Calculated properties

Calculations on ZnBeTe2 (Pna21) with r2SCAN with the gap of HSE06, with independent particles yield a max. principal RI (λ = 633 nm) of 2.84.
Calculations on hexagonal LiMg<sub>2</sub>Nb<sub>3</sub>B<sub>12</sub> (P6/mmm, no. 191) (spin-orbit: if heavy) with r²SCAN yield an ω<sub>log</sub> of 43.5 meV, a defect-free London length λ<sub>L</sub> calculated with r2SCAN, including the spin-orbit correction if any of 43 nm, a coherence length ξ of the defect-free superconductor from r2SCAN, with any correction for spin-orbit interaction of 2408 nm and a product λ⟨ω²⟩ of EPC constant and mean square phonon frequency in r2SCAN, with any SOC correction of 1142 meV².
Calculations on CsGa5Sb6 (P42/nnm) with r2SCAN+rVV10 yield a shear modulus of 23 GPa and an elastic modulus (E) of 57 GPa.
Calculations on monoclinic Li<sub>2</sub>TiO<sub>3</sub> (C2/c, no. 15) with r2SCAN+U, harmonic yield a lowest ω<sub>opt</sub>(Γ) (r2SCAN+U, < 0 if imaginary) of 102 cm⁻¹, a highest zone-centre mode frequency from r²SCAN+U, neglecting LO–TO splitting of 722 cm⁻¹, a r2SCAN+U frequency of the lowest cell-doubling zone-boundary phonon (imaginary modes listed as negative) of 66 cm⁻¹, a r2SCAN+U most negative phonon frequency (0 if no imaginary modes) of 0 cm⁻¹, a highest lattice vibrational frequency from r2SCAN with a Hubbard U correction of 807 cm⁻¹ and a r²SCAN+U mean phonon frequency ⟨ω⟩ of 394 cm⁻¹.
With r2SCAN, Reuss's bound at 300 K, we obtain for cubic CsVN<sub>2</sub> (Fd-3m, no. 227) a r2SCAN-calculated K<sub>Reuss</sub> at room temperature of 113.1 GPa.
Calculations on tetragonal NiPt<sub>3</sub>S<sub>4</sub> (P4<sub>2</sub>/m, no. 84) with r²SCAN yield a magnetic moment of 0.00 μB per atom.
Calculations on ThBiSb (I4/mmm) with r2SCAN+rVV10 yield a shear modulus of 32 GPa and an elastic modulus (E) of 84 GPa.
Calculations on V3(BO3)2 (Pnnm) (temperature: 300) with Boltzmann equation in r2SCAN+U (remark: without scattering by spins) yield an average lattice thermal conductivity at room temperature (r2SCAN+U) of 16.9 W/(m K), a lowest directional κ<sub>L</sub> at room temperature (r2SCAN+U, phonon BTE) of 15.14 W/(m K) and a lattice thermal conductivity anisotropy κ<sub>max</sub>/κ<sub>min</sub> at room temperature (r2SCAN+U, BTE) of 1.24.
With r2SCAN, for the best-conducting or the mean polarisation, we obtain for hexagonal ZnAl<sub>5</sub> (P6<sub>3</sub>/mmc, no. 194) a lowest plasmon energy (best-conducting or mean polarization) of 15.75 eV.
With r²SCAN, we obtain for monoclinic LiTaO<sub>3</sub> (C2/m, no. 12) a formation energy from the elements of -2.88 eV/atom. As measured, LiTaO3 (hexagonal, R3c) has a formation enthalpy of -1419.2 kJ/mol, or -2.9418 eV/atom (298 K).
With r2SCAN+U, we obtain for MgVSiO4 (Imma) a shear modulus of 102 GPa and an elastic modulus (E) of 258 GPa.
With r²SCAN, we obtain for BeSiP2 (Pca21) a ρ of 2.46 g/cm^3, an energy relative to competing phases of -148 meV atom⁻¹ and a cohesive energy per atom of 4.26 eV/atom.
Calculations on trigonal Ti<sub>3</sub>Mo<sub>4</sub>C<sub>7</sub> (P3m1, no. 156) with r²SCAN yield a shear modulus of 220 GPa and an elastic modulus (E) of 535 GPa.
With r2SCAN+rVV10, we obtain for the monoclinic ordered Cd<sub>0.25</sub>Zn<sub>0.75</sub>Se(102) surface (P2<sub>1</sub>, no. 4) (remark: perhaps lowered by a distortion) an E<sub>surf</sub> of 0.50 J m⁻².
Calculations on trigonal CaLa<sub>4</sub>Ti<sub>4</sub>O<sub>15</sub> (P-3c1, no. 165) with PBEsol yield an average volume per atom of 11.9 Å³/atom.
Calculations on the tetragonal Ru<sub>5</sub>Si<sub>3</sub>(110) surface (P4/mmm, no. 123) with r²SCAN yield a work function of 4.95 eV.
With strained cells' stresses (r2SCAN), we obtain for tetragonal Mg<sub>2</sub>HgTe<sub>3</sub> (I-4m2, no. 119) (temperature: 900, bands: hse06, carriers: holes, doping: 19) a longitudinal elastic modulus (AMSET input) of 56 GPa.
Calculations on the hexagonal Re<sub>6</sub>IrB<sub>3</sub>(21-30) surface (P6<sub>3</sub>mc, no. 186) with r²SCAN yield a work function of 4.86 eV.
With r²SCAN, we obtain for rhombohedral K<sub>7</sub>WMo<sub>7</sub>O<sub>24</sub> (R3m, no. 160) a formation energy from the elements of -2.24 eV/atom.
With r²SCAN, we obtain for beta-PtI<sub>2</sub> a shear modulus of 7 GPa and an elastic modulus (E) of 18 GPa.
Calculations on Tl2CuCdScTe4 (P3m1) with r²SCAN yield an average volume per atom of 31.4 Å³/atom.
With r²SCAN, we obtain for orthorhombic Cu<sub>3</sub>Mg<sub>4</sub>Hg<sub>4</sub>Ga<sub>3</sub>Te<sub>14</sub> (C222, no. 21) a shear modulus of 17 GPa and an elastic modulus (E) of 46 GPa.
Calculations on cubic AlZr<sub>4</sub>S<sub>8</sub> (F-43m, no. 216) with r2SCAN+rVV10 yield a shear modulus of 29 GPa and an elastic modulus (E) of 76 GPa.
With r²SCAN, we obtain for TcRuB4 (Pmmn) a magnetic moment of 0.00 μB per atom.